Computed values

According to r2SCAN, Be2Si8C9 (space group P-4m2) has a formation energy of -0.3 eV/atom.
According to r2SCAN, LiIn3AlGeSb3 (space group Cm) has a formation energy of -0.3 eV/atom.
According to r2SCAN+rVV10, Sr9O7 (space group P-6m2) has a formation energy of -2.6 eV/atom.
According to r2SCAN+rVV10, LiMoOsIr (space group F-43m) has a formation energy of -0.1 eV/atom.
At the r2SCAN+rVV10 level, the Cs-Ba-Zn-Sn compound Cs2Ba4Zn5Sn29 (space group R3) shows a formation energy of -0.3 eV/atom.
At the HSE06 level, ScGa3O5 (space group C2/m) shows a formation energy of -2.3 eV/atom.
At the HSE06 level, SrLaZrTaO4N2 (space group P21) shows a formation energy of -2.7 eV/atom.
At the r2SCAN level, ZrNb7 (space group R-3m) shows a formation energy of 0.0 eV/atom.
At the HSE06 level, GeB2As4O11 (space group C2) shows a formation energy of -1.6 eV/atom.
According to r2SCAN+rVV10, Na2PrAsSe2S2 (space group P21) has a formation energy of -1.3 eV/atom.
According to r2SCAN, magnesium copper hydride (Mg3Cu2H) (space group I4/mmm) has a formation energy of 0.0 eV/atom.
At the r2SCAN level, Sn6SiO8 (space group F-43m) shows a formation energy of -1.7 eV/atom.
At the r2SCAN+rVV10 level, Ba3NTe (space group Pm-3m) shows a formation energy of -1.1 eV/atom.
According to r2SCAN, the V-Mo compound V2Mo3 (space group R-3m) has a formation energy of -0.1 eV/atom.
At the r2SCAN level, CrB-type ScSi (space group Cmcm) shows a formation energy of -0.9 eV/atom.
According to r2SCAN, manganese cobalt aluminum silicide (Mn2Co4AlSi) (space group R-3m) has a formation energy of -0.4 eV/atom.
At the r2SCAN+U level, copper magnesium molybdenum oxide (Cu4Mg3MoO8) (space group R-3m) shows a formation energy of -1.8 eV/atom.
According to r2SCAN, Ca2LuInTe4 (space group Cmmm) has a formation energy of -1.5 eV/atom.
At the r2SCAN level, Re2Mn3Si (space group P63/mmc) shows a formation energy of -0.2 eV/atom.
At the r2SCAN+rVV10 level, Er2HfS5 (space group Pbam) shows a formation energy of -2.1 eV/atom.
According to r2SCAN, BaSbF (space group P21/m) has a formation energy of -2.5 eV/atom.
According to r2SCAN+rVV10, ordered Sr0.5Ca0.5BrF (space group P4mm) has a formation energy of -3.4 eV/atom.
At the r2SCAN+rVV10 level, ordered In0.5Ga0.5N (space group I-42d) shows a formation energy of -0.4 eV/atom.
At the r2SCAN level, Nb2BAs (space group P63/mmc) shows a formation energy of -0.8 eV/atom.
According to r2SCAN, Ta2Mo4C3N3 (space group Cm) has a formation energy of -0.5 eV/atom.
At the r2SCAN level, beryllium vanadium nitride (Be2VN3) (space group Cmc21) shows a formation energy of -1.1 eV/atom.
At the r2SCAN level, inverse perovskite Ti3AlN shows a formation energy of -1.0 eV/atom.
At the HSE06 level, PbThTe3 (space group Fddd) shows a formation energy of -1.0 eV/atom.
According to r2SCAN, ErHg2 (space group P6/mmm) has a formation energy of -0.5 eV/atom.
At the PBEsol level, the Mg-Rh-Sn compound MgRh2Sn4 (space group R-3m) shows a formation energy of -0.4 eV/atom.
According to rev-vdW-DF2, Na2N (space group Cmm2) has a formation energy of 0.0 eV/atom.
According to PBEsol, molybdenum iridium silicide (Mo6IrSi) (space group Pm-3) has a formation energy of -0.2 eV/atom.